Calculated properties

| Crystal | Space group | Case | Method | Remark | Result |
|---|---|---|---|---|---|
| Si3 Sn2 | Cm | +1% biaxial strain in the (001) plane | SevenNet-0 (machine-learned potential) | - | lowest zone-center optical phonon frequency (negative if imaginary) 48.39 cm^-1 |
| elpasolite Rb2NaFeF6 | - | - | PBE+U | - | calculated E_CBM − E_VBM over the mesh k-points only (may exceed the true Eg, taken as 0 if below 0.1 eV) 4.12 eV |
| Na1 Re1 S4 | I4_1/amd | - | SCAN | - | calculated bandgap energy 0.47 eV |
| Co1 Mn1 Ni6 | P4/mmm | -1.5% uniaxial strain along [001], other dimensions held | PBE | - | net magnetization 1.12 μB per atom |
| Hf3 S8 Zr1 | C2/m | - | HSE06@PBE | - | calculated bandgap energy 1.19 eV |
| NbMo3As4 | Pm | - | PET-MAD-S 1.6 (machine-learned potential) | - | formation energy from the elements -0.38 eV atom⁻¹ |
| Bi4 Co3 Cr1 O12 | R3 | - | PBE+U | - | mean atomic volume 12.8 Å³ per atom |
| 2H-SiC | - | -2% biaxial strain in the (0001) plane | PET-OMAD-S (machine-learned potential) | - | E_strained − E_unstrained 15.62 meV atom⁻¹; avg. in-plane stress (+ = tension) -12.43 GPa |
| Pb2HfRuO6 | C2/m | - | MACE-MPA-0 (machine-learned potential) | without LO-TO splitting | ω_max(Γ) 715 cm^-1 |
| Cs1 I4 Sc1 | Cmmm | - | PBEsol | doubtful | effective mass of electrons 1.20 mₑ |
| Ba1 O6 Pb1 Ti2 | I4mm | +2% biaxial strain in the (110) plane | SevenNet-0 (machine-learned potential) | - | mean atomic volume 14.8 Å³ per atom |
| N1 W2 | P4_2/mnm | - | LDA | - | average DOS within approximately ±0.2 eV of the Fermi level 0.623 states/eV per atom |